Simulation summary

At the r2SCAN+rVV10 level, the reaction [C2H3O2]* + Ru(C6H6)(chd) → [C2H3O2]Ru(C6H6)* + chd (Ru(C6H6)(chd) = (benzene)(1,3-cyclohexadiene)ruthenium) at a full inhibitor layer of acetic acid (bound by AcOH → C2H3O2* + ½ H2; 7.6 per nm²) on bare Ru(0001) (1.57 nm² cell) (remark: not checked against measurements) shows an overall energy change of reaction from isolated reactants to isolated products of 2.94 eV.
At the rev-vdW-DF2//r2SCAN+rVV10 level, the reaction N-H* + HfCp(NMe2)3 → N-Hf(C5H5)(NMe2)2* + HNMe2 (HfCp(NMe2)3 = (cyclopentadienyl)tris(dimethylamido)hafnium) at a full inhibitor layer of acetic acid (bound by AcOH + NH2* → C2H3O2* + NH3; 4.3 per nm²) on a-Si₃N₄ with 4.3 NH₂/nm² and 4.3 NH/nm² (in-plane cell area 1.16 nm²) (remark: not checked against measurements; a spectator ligand has slipped on or left its metal; its edge-sharing tetrahedra may be unusually reactive; one patch of a glass that a learned potential made; the slab has a lower form) shows a reaction energy to the adsorbed products, relative to the separated reactants of 1.56 eV.
At the RPBE//r2SCAN+rVV10 level, the reaction Ru(dmpd)2 → C14H21Ru* + H* (by C-H scission; Ru(dmpd)2 = bis(2,4-dimethylpentadienyl)ruthenium) on clean Mo(110) surface (in-plane cell area 1.12 nm²) (remark: not checked against measurements) shows a ΔE, separated reactants → adsorbed products, annealed surface of -2.09 eV.
At the RPBE//rev-vdW-DF2 level, the reaction Al(CH3)* → Al* + CH3* on Al/Ni-terminated NiAl(110) precovered with 12.8 Al per nm² (0.94 nm² cell) (remark: this method puts whole depositions too far uphill; the surface itself rearranges) shows a reaction energy at infinite separation of the adsorbed species of 0.22 eV.
According to RPBE//rev-vdW-DF2, CNH(ads) → CN(ads) + H(ads) on Si-terminated NiSi₂(111) (remark: not checked against measurements) has a reaction energy at infinite separation of the adsorbed species of -0.61 eV.
At the rev-vdW-DF2 level, breakdown of TiH(NH₂) already adsorbed on N/Ti-terminated TiN(100) into TiH* and NH₂* (remark: this method puts whole depositions too far uphill) shows a reaction energy at infinite separation of the adsorbed species of 1.90 eV.
At the RPBE//r2SCAN+rVV10 level, the etch step (*Si)SiCl3 + Cl2(g) → *SiCl + SiCl4(g) (Cl2 breaking the last Si-Si back bond; once the site has reacted with 2 Cl2) on Cl-terminated Si(100)-(2×1), one Cl per dimer atom (1.18 nm² slab cell) (remark: not checked against measurements; includes the strain of a crowded layer) shows a ΔEr from isolated reactants to desorbed products of -5.25 eV.
At the RPBE//rev-vdW-DF2 level, the step from cyclo[CH₂CHCHCH₂CHCHCHCH]* and O* (initial state) to cyclo[CH₂CHCHCHCHCHCHCH]* and OH* (final state) on the Cu(111) facet (remark: not checked against measurements) shows a reaction energy at infinite separation of the adsorbed species of -0.59 eV.